Mg$_3$SrSiN$_4$ [I4$_1$/a], P-on-Si substitution
functional: r²SCAN with HSE06 band edges
PL band width W(300 K) for hole capture by the 0 state: 0.64 eV

LiSr2(CN2)Br3 [Fd-3m], Br vacancy
functional: r²SCAN with HSE06 band edges
PL band width W(300 K) for hole capture by the 0 state: 0.56 eV

RuPS [P21/c], Ru vacancy
functional: r²SCAN with HSE06 band edges
remark: further charges may be stable
PL band width W(300 K) for hole capture by the 0 state: 0.20 eV

příbramite (CuSbSe$_2$) [Pnma], Se self-interstitial
functional: r²SCAN+rVV10 with HSE06 band edges
free-to-bound emission linewidth at room temperature (electron capture in charge state +1): 0.19 eV

Zn$_2$Si$_2$SbAs$_3$ [C2], O-on-As substitution, multiplicity 4, Wyckoff letter c, fractional position 0.25, 0.27, 0.74
functional: r²SCAN with HSE06 band edges
free-to-bound emission linewidth at room temperature (electron capture in charge state 0): 0.24 eV

Al$_7$GaN$_8$ [Cm], N vacancy, 4b site (0.15, 0.25, 0.17)
functional: HSE06
remark: further charges may be stable
PL band width W(300 K) for hole capture by the 0 state: 0.63 eV

AgAlO2 [P63/mmc], interstitial O
functional: r²SCAN with HSE06 band edges
free-to-bound emission linewidth at room temperature (electron capture in charge state +1): 0.40 eV

Ti$_4$SrBa$_3$O$_{12}$ [I4mm], O vacancy, multiplicity 8, Wyckoff letter c, fractional position 0.25, 0.25, 0.48
functional: DD-RSH-CAM
remark: further charges may be stable; By its imaginary polar vibration the perfect crystal would distort at 0 K, and these numbers are for the undistorted form
PL band width W(300 K) for hole capture by the +1 state: 0.73 eV

alpha-AlLi$_5$O$_4$, F-on-O substitution, multiplicity 8, Wyckoff letter c, fractional position 0.23, 0.24, 0.75
functional: r²SCAN with HSE06 band edges
PL band width W(300 K) for hole capture by the 0 state: 0.92 eV

TaSr$_2$N$_3$ [C2/c], N self-interstitial
functional: r²SCAN with HSE06 band edges
remark: further charges may be stable
PL band width W(300 K) for hole capture by the -1 state: 0.56 eV

Al$_2$MgO$_4$ spinel, Al vacancy
functional: r²SCAN with HSE06 band edges
free-to-bound emission linewidth at room temperature (electron capture in charge state -2): 0.77 eV

MgGaF5 [C2221], Li on Mg's site
functional: r²SCAN with HSE06 band edges
remark: further charges may be stable
free-to-bound emission linewidth at room temperature (electron capture in charge state 0): 0.88 eV